Compound, Symmetry, System, Functional, Remark, Result
Al3NiPt2Hf3, P31m, "neutral Pt on the Hf site, 27-atom supercell, referenced to the pure elements", AM05, doubtful: it includes the strain energy of another functional's geometry, E_f 1.20 eV
Zr2Hf2S7Se, Cm, "two-dimensional structure, 2-layer-thick film", HSE12, "doubtful: the k-mesh, or the interpolation on it, may be too coarse", calculated minimum direct band gap 2.061 eV
Ca2GeS4, Ama2, "Al-for-Ge substitution, 1 of 4 replaced", revTPSS, -, calculated maximum gap around the Fermi energy 2.809 eV; calculated E_LUMO − E_HOMO 0.000 eV
Rb3HCl2, P-3m1, "(11-20) surface, 9.0 Å film", HSE06, -, calculated minimum direct band gap 3.594 eV